r2SCAN+rVV10 predicts that tetragonal Na3Cl [P4/mmm] (remark: elastically unstable) has an elastic constant (C11) of 38.8 GPa, an elastic constant (C12) of 1.8 GPa, an elastic constant (C13) of 4.1 GPa, an elastic constant (C33) of 24.5 GPa, an elastic constant (C44) of 4.4 GPa and an elastic constant (C66) of -0.6 GPa. r²SCAN gives monoclinic V3Te2Se2 [C2/m] an elastic constant (C11) of 133 GPa, an elastic constant (C12) of 47.1 GPa, an elastic constant (C13) of 23.1 GPa, an elastic constant (C22) of 105 GPa, an elastic constant (C23) of 26.0 GPa and an elastic constant (C33) of 107 GPa.